## MgPtSn (F-43m)
the RPA on a second structure type (on r2SCAN's orbitals) results
relative energy of the PbFCl-type form by the RPA: 134 meV per atom

## HfCoGe (Pnma, No. 62)
DFT-r2SCAN results
energy of formation: -0.6 eV per atom

## Ba₂MnTe₃ (Pnma, No. 62)
DFT-r2SCAN results
bulk modulus: 31 GPa

## Ho₂Th(101) surface (Immm, No. 71)
DFT-r2SCAN results
work function: 3.6 eV

## NaSbP₂S₆ (P2₁, No. 4)
DFT-r2SCAN results
bulk modulus: 17 GPa

## NaCaP (F-43m)
the RPA on formation and cohesion (on r2SCAN's orbitals) results
formation energy by the RPA: -0.96 eV per atom
cohesive energy by the RPA: 2.93 eV per atom

## Li2CaI4 (Cmmm)
AFQMC on cohesion (against r2SCAN+rVV10) results
correction by AFQMC to the cohesive energy: 0.00 eV per atom

## Bi₂NiO₆ (P4₂/mnm, No. 136)
r2SCAN+U results
largest atomic moment: 1.69 μB
magnetisation: 0.00 T
lead of parallel spins over the best other order: -12 meV per magnetic atom

## Zr₉S₂(213) surface (I4₁/amd, No. 141)
DFT-r2SCAN results
surface energy: 1.7 J/m²

## CrAlB (Cmcm)
DFT-r2SCAN results
volume: 10 Å³ per atom

## alpha-NaAlH₄
DFT-r2SCAN results
density: 1.33 g/cm³
energy above competing phases: -13 meV/atom
cohesive energy: 2.55 eV/atom
lab value: density 1.28 g/cm³ (tetragonal)

## NiP₄ (P2₁/c, No. 14)
DFT-r2SCAN results
density: 4.02 g/cm³
energy above competing phases: 42 meV/atom
cohesive energy: 3.86 eV/atom
states at Fermi level: 0.46 per eV per atom

## Ca₂MnF₆ (P3̄m1, No. 164)
r2SCAN+U results
calculated band gap: 5.3 eV

## ScMo2O6 (P21/c), (10-1) surface
DFT-r2SCAN results
work function: 5.3 eV

## CaAl₂O₄ (C2, No. 5)
DFT-HSE06 results
calculated band gap: 6.0 eV

## Ba4OF6 (P42/nmc)
DFT-r2SCAN results
calculated band gap: 4.0 eV